Computed values

In6Te2Se3S [P3m1], lead-on-indium substitution (site 6 of 6), 1 in every 18 substituted by SCAN (remark: doubtful) -> net spin magnetisation per cell 0.254 μ_B, largest on-site spin moment 0.035 μ_B
D03 triiron aluminide, germanium-on-aluminum substitution, 1 in every 8 substituted by DFT (LDA) (remark: doubtful) -> net spin magnetisation per cell 45.96 μ_B
ScMnAsO [P4/nmm], neutral vacant oxygen site, 32 atoms per supercell by HISS (remark: doubtful) -> net spin magnetisation per cell 35.97 μ_B
stannite Cu2CdSiTe4, scandium-on-cadmium substitution, 1 in every 4 substituted by MS0 -> net spin magnetisation per cell 0.926 μ_B, largest on-site spin moment 0.478 μ_B
BaV3O8 [P21/m], S substituting for O (site 3 of 6), 1 in 32 by DFT (r2SCAN) -> net spin magnetisation per cell 4 μ_B, largest on-site spin moment 0.727 μ_B
yttrium scandium indium nitride Y2Sc3InN6 [Pm], neutral vacant scandium site (site 1 of 3), 24 atoms per supercell by MVS (remark: doubtful: the moment doesn't fit the electron count, so bands are partly filled on this k-mesh) -> net spin magnetisation per cell 2.594 μ_B, largest on-site spin moment 0.314 μ_B
O1-nickel(IV) oxide, copper-on-nickel substitution, 1 in every 9 substituted by r2SCAN+rVV10 -> net spin magnetisation per cell 1 μ_B, largest on-site spin moment 0.543 μ_B
Ca3BPO3 [P63/mmc], germanium-on-boron substitution, 1 in every 6 substituted by DFT (LDA) -> net spin magnetisation per cell 1.002 μ_B, largest on-site spin moment 0.170 μ_B
Ruddlesden–Popper Sr3Ti2O7 [I4/mmm], In substituting for Sr (12-fold site), 1 in 6 by DFT-PBEsol (remark: doubtful) -> net spin magnetisation per cell 0.375 μ_B, largest on-site spin moment 0.157 μ_B
wurtzite zinc monoselenide [P63mc], bismuth-on-selenium substitution, 1 in every 18 substituted by DFT (r2SCAN) -> net spin magnetisation per cell 1 μ_B, largest on-site spin moment 0.215 μ_B
tetragonal SiS2 [I-42d], Cu substituting for Si, 1 in 8 by DFT (r2SCAN) -> net spin magnetisation per cell 1.003 μ_B, largest on-site spin moment 0.161 μ_B
spinel nickel orthogermanate, bromine-on-oxygen substitution, 1 in every 16 substituted by DFT (r2SCAN) -> net spin magnetisation per cell 15 μ_B, largest on-site spin moment 1.669 μ_B
yttrium scandium indium nitride YSc5InN7 [Cm], neutral vacant scandium site (site 4 of 5), 28 atoms per supercell by r2SCAN+D3(BJ) (remark: doubtful: the moment doesn't fit the electron count, so bands are partly filled on this k-mesh) -> net spin magnetisation per cell 2.148 μ_B, largest on-site spin moment 0.462 μ_B
lithium magnesium hydride LiMgH3 [R-3], zinc-on-lithium substitution, 1 in every 8 substituted by DFT (r2SCAN) (remark: doubtful: the moment doesn't fit the electron count, so bands are partly filled on this k-mesh) -> net spin magnetisation per cell 0.850 μ_B, largest on-site spin moment 0.228 μ_B
reidite (zirconium(IV) silicate), beryllium-on-silicon substitution, 1 in every 4 substituted by PBEsol+SOC -> net spin magnetisation per cell 2 μ_B, largest on-site spin moment 0.477 μ_B, maximum absolute site-resolved orbital moment m_orb 0.003 μ_B
magnesium zinc telluride MgZn5Te6 [P3m1], gold-on-zinc substitution (site 2 of 5), 1 in every 15 substituted by PBEsol+D3(BJ) (remark: doubtful) -> net spin magnetisation per cell 0.000 μ_B, largest on-site spin moment 0.000 μ_B
TaWV2Se8 [Imm2], Sb substituting for V, 1 in 4 by HSE06+D3(BJ) -> net spin magnetisation per cell 4.004 μ_B, largest on-site spin moment 1.490 μ_B
rubidium(I) oxide (Rb2O) [R-3m], neutral hydrogen interstitial, 24 atoms per supercell by DFT (LDA) (remark: doubtful) -> net spin magnetisation per cell 0.000 μ_B, largest on-site spin moment 0.000 μ_B
Cd6SeTe5 [P3m1], neutral Cd vacancy (site 2 of 6), 36-atom cell by DSH (remark: doubtful) -> net spin magnetisation per cell 0.500 μ_B, largest on-site spin moment 0.110 μ_B
In2Al4N5As [P3m1], lead-on-indium substitution (site 2 of 2), 1 in every 8 substituted by DFT (LDA) (remark: doubtful) -> net spin magnetisation per cell 0.000 μ_B, largest on-site spin moment 0.000 μ_B
lanthanum iron germanide LaFe3Ge2 [P63/mmc], neutral lanthanum on the iron site (7-fold site), 36 atoms per supercell by DFT-PBEsol (remark: doubtful) -> net spin magnetisation per cell 24.52 μ_B
Ra2AsI [R-3m], neutral iodine self-interstitial, 28 atoms per supercell by r2SCAN+D3(BJ) -> net spin magnetisation per cell 1 μ_B
Cu2CrSe4, Bi substituting for Cu in a sheet, 1 in 8 by HISS -> net spin magnetisation per cell 2 μ_B, largest on-site spin moment 2.550 μ_B
strontium lead titanium oxide SrPb3Ti4O12 [Amm2], antimony-on-lead substitution (site 1 of 3), 1 in every 6 substituted by AK13 -> net spin magnetisation per cell 0.992 μ_B, largest on-site spin moment 0.255 μ_B
Ga6Al2P3As5 [Pm], neutral vacant arsenic site (site 1 of 5), 32 atoms per supercell by DFT (r2SCAN) (remark: doubtful) -> net spin magnetisation per cell 0.333 μ_B, largest on-site spin moment 0.043 μ_B
indium gallium aluminum nitride InGa6AlN8 [F-43m], neutral vacant nitrogen site (next to 3 Ga and 1 In), 32 atoms per supercell by MGGAC -> net spin magnetisation per cell 0.901 μ_B, largest on-site spin moment 0.117 μ_B
strontium tungsten oxide (SrWO4) [C2/c], zirconium-on-strontium substitution, 1 in every 4 substituted by DFT-PBEsol (remark: doubtful: the moment doesn't fit the electron count, so bands are partly filled on this k-mesh) -> net spin magnetisation per cell 0.914 μ_B, largest on-site spin moment 0.566 μ_B
platinum nickel germanide PtNi6Ge [P-6m2], neutral nitrogen interstitial, 24 atoms per supercell by DFT (r2SCAN) (remark: doubtful) -> net spin magnetisation per cell 7.011 μ_B
orthorhombic indium(II) sulfide, palladium-on-indium substitution, 1 in every 16 substituted by v2-sregTM -> net spin magnetisation per cell 1.038 μ_B, largest on-site spin moment 0.418 μ_B
rubidium potassium sodium antimonide RbKNaSb [F-43m], neutral vacant potassium site, 32 atoms per supercell by hybrid DFT (HSE06) (remark: doubtful) -> net spin magnetisation per cell 1 μ_B
TaCl3Br [Immm], neutral vacant bromine site, 30 atoms per supercell by r2SCAN+D3(BJ)-ATM -> net spin magnetisation per cell 1 μ_B, largest on-site spin moment 0.194 μ_B
copper(II) metasilicate (CuSiO3) [Pmma], palladium-on-copper substitution, 1 in every 6 substituted by r2SCAN+rVV10 (remark: not the ground state) -> net spin magnetisation per cell 5 μ_B, largest on-site spin moment 0.728 μ_B